DFT results

- a-InGaZnO4 obtained at a quenching rate of 3 K ps⁻¹, O atom (bonded to 1 In, 2 Ga and 1 Zn; 3.75 Å from the defect) at interstitial H (charge -1; as a hydroxyl; nearest metals In at 2.3 Å, Ga at 2.5 Å, In at 2.5 Å, Ga at 2.8 Å and Zn at 3.0 Å): LAK on r2SCAN geometries (remark: such values missed their lab check; a learned potential made the glass; metals trap two of the electrons, and in HSE06 such forms are almost never as stable as charge +1) ¹⁷O NMR quadrupolar coupling parameter C_Q 4.44 MHz
- chlorinated monoclinic HfO2(-111), with 9.2 Cl per nm², reaction Hf(CH3)* + Cl* + CH4(g) → Hf(CH3)2* + HCl(g) at a top Hf atom (originally bonded to 4 O and 3 Cl), 1.31 nm² cell: RPBE//r2SCAN+rVV10 (remark: not checked against measurements; includes the strain of a crowded layer; may include a rearrangement of the surface) energy change on ligand uptake 2.09 eV
- an O vacancy with 2 N in place of 2 O beside it near the interface of amorphous SiO2 on amorphous InGaZnO4 (model 2), 0.5 Å into the amorphous InGaZnO4 from interface 1: HISS (remark: one site in one model; the same calculation in HSE06 missed its lab check) (+3/+1) charge transition level above the VBM of amorphous InGaZnO4 1.44 eV, (+1/0) charge transition level above the VBM of amorphous InGaZnO4 2.41 eV
- amorphous In-Ga-Zn-O (In:Ga:Zn = 2:1:1), In atom (neighbours O at 2.08, 2.12, 2.14, 2.18, 2.38 and 2.49 Å; nearest metal Ga at 3.06 Å; 2.59 Å from the defect) at interstitial H (charge +1; as a hydroxyl; nearest metals Zn at 2.6 Å, In at 2.6 Å, In at 2.6 Å, Zn at 3.0 Å and Ga at 3.0 Å): LAK ΔSCF on r2SCAN geometries (remark: not checked against measurements; a learned potential made the glass; without the cell's charged background, about 0.2 eV higher per unit of positive charge) In 3d XPS binding energy shift vs. the mean over In atoms in the defect-free film 0.00 eV
- amorphous In-Ga-Zn-O (In:Ga:Zn = 3:1:2), In atom (bonded to 6 O at 2.06 to 2.31 Å), pristine, quenched model 6: LAK on r2SCAN geometries (remark: such values missed their lab check, which had only other elements; a learned potential made the glass) ¹¹⁵In quadrupole coupling C_Q (eQV_zz/h) -190 MHz
- bare W(110) slab, reaction HfCp(NMe2)3 → C11H22HfN3* + H* (by C-H scission; HfCp(NMe2)3 = (cyclopentadienyl)tris(dimethylamido)hafnium) at a full inhibitor layer of benzotriazole (bound by benzotriazole → C6H5N3*; 2.0 per nm²), 1.48 nm² supercell: rev-vdW-DF2//r2SCAN+rVV10 (remark: not checked against measurements; a product has no bond to the surface, and might desorb) adsorbed-product state energy with respect to the isolated reactants -0.33 eV
- β-Si3N4 (No. 176), As_Si center, net magnetization 1 μB (q = 0), 0 μB (q = -1), metastable geometry for q = 0: r2SCAN meta-GGA (remark: it has rearranged away from the named sites; one charge is never the lowest (negative U); such barriers missed their lab check, and real ones can be far lower) classical activation energy for electron capture at charge 0, from the CC diagram 2.22 eV, Marcus barrier for hole capture in charge state -1 0.04 eV
- MoO2F* dissociation to MoO2* + F* at the (111) surface of molybdenum: harmonic transition-state theory on RPBE//rev-vdW-DF2 (remark: the saddle has no imaginary mode on a rigid slab) log10(k1/s⁻¹), forward step, T = 200 °C 11.4, log10(k1/s⁻¹), forward step, T = 300 °C 11.7, log10(k1/s⁻¹), forward step, T = 400 °C 12.0, log10(k_rev/s⁻¹) at 300 °C, per site at unit coverages 11.7
- gaseous Ti(vinyl)Cl3, name: trichloro(vinyl)titanium: PBE0-D3(BJ)//ωB97X-D3(BJ) (remark: not checked against measurements) ionization energy without geometry relaxation 10.39 eV, adiabatic ionization energy (rearranged cation) 8.82 eV, vertical EA 1.92 eV, adiabatic electron affinity (AEA) 2.38 eV, vertical photodetachment energy of the anion 2.78 eV
- Al6Re (Cmcm): RPBE (remark: not checked against measurements) resistivity–mean free path product for transport along a, constant-λ approximation 55.8 ×10⁻¹⁶ Ω m², ρ₀λ product along b (constant mean free path approximation) 26.5 ×10⁻¹⁶ Ω m², c-axis ρ₀λ figure of merit in the constant-mean-free-path approximation 22.4 ×10⁻¹⁶ Ω m², product of bulk resistivity and electron mean free path, averaged over current directions, with constant mean free path 29.9 ×10⁻¹⁶ Ω m²
- lone Ni atom on free-standing graphene with a triangular tetravacancy (central C and its three neighbours missing) singly H-terminated at its 6 rim sites, at its adsorption site: r2SCAN+rVV10 (remark: this method missed its lab check) d⊥ from the sheet mid-plane 0.44 angstrom
- Si(100)-(2×1), with one H on each dimer atom, etch step (*O)(*Si)(*SiH)SiH + HCl(g) → (*O)(*SiH)SiHCl + *SiH (HCl breaking the Si-Si back bond; O inserted in one of its back bonds), 1.18 nm² cell: r2SCAN+rVV10 d(Si–Cl) of the new bond in the product 2.06 angstrom, d(Si–H) of the new bond in the product 1.47 angstrom
- otherwise H-covered Ge0.875Sn0.125(001)-2×1, strained to the lattice of Ge (−1.9%), reaction SiHCl3(g) → SiHCl2* + Cl* (dissociative adsorption) at the two atoms of one dimer (bare Ge and bare Ge), 2.56 nm² cell: r2SCAN+rVV10 (remark: one random arrangement of the alloy) R(Si-Ge) in the transition-state geometry, new bond 2.79 angstrom, R(Cl-Ge) in the transition-state geometry, new bond 2.52 angstrom, TS bond length of the Si–Cl bond that is cleaved 2.19 angstrom, lower limit of the transition-state imaginary frequency 58 cm^-1
- pair of neutral H and Ge atoms in vacuum, lowest-energy state found, with respect to the isolated atoms: scalar-relativistic ωB97M-V (remark: not checked against measurements) interatomic potential energy U(r) at r = 0.6 Å 43.24 eV, interatomic potential energy U(r) at r = 0.7 Å 25.74 eV, interatomic potential energy U(r) at r = 0.8 Å 14.80 eV, interatomic potential energy U(r) at r = 0.9 Å 7.855 eV, interatomic potential energy U(r) at r = 1 Å 3.439 eV, interatomic potential energy U(r) at r = 1.1 Å 0.662 eV
- the gas-phase dissociative ionization e⁻ + Ta(NtBu)F2 → Ta(NtBu)F⁺ + F + 2 e⁻: ωB97M-V//ωB97X-D3(BJ) (remark: not checked against measurements) thermodynamic threshold energy at 0 K 13.76 eV
- acetylacetone (enol) adsorbed on Ge(100)-(2×1), with one OH and one H on each dimer, and every OH on the same side of the row, non-dissociative adsorption, θ = 0.78 nm⁻²: HSE06-D3//r2SCAN+rVV10 (remark: not checked against measurements) Ead (negative values indicate attraction to the surface) -0.70 eV